Computed values

crystal	space group	case	functional	remark	result
NiPdSi2	Pmn2_1	-	GGA-PBE	-	enthalpy of formation -0.5 eV/atom
Cs2AuTlI6	P4/mmm	at 8 GPa	LDA	-	atomic volume 33 A^3/atom
HgCd3S2Se2	P3m1	-	WC	-	atomic volume 27 A^3/atom
SrAl2HfO6	R32	on the lattice of BaAl2HfO6	vdW-DF-C09	-	calculated E_gap 3.5 eV
Co3PdPt3	R3	-	GGA-PBE	-	magnetic moment 1.0 μB per atom
vanadium(IV) carbide	P6_3/mmc	started as wurtzite	WC	doubtful: it includes the strain energy of another functional's geometry	E − E_rocksalt 143.4 meV per atom
OsTeSe	Pmn21	on the lattice of FeTeSe	GGA-PBEsol	-	Hill shear modulus 94.12 GPa; E_VRH 251.5 GPa; VRH Poisson's ratio 0.336; longitudinal wave speed cL in a polycrystal 5.604 km/s; transverse acoustic velocity vT in polycrystalline form 2.786 km/s
CrBr2	P-1	-1% biaxial strain in the (001) plane	PBE+D3(BJ)	doubtful	hole effective mass (harmonic mean over directions) 2.252 m0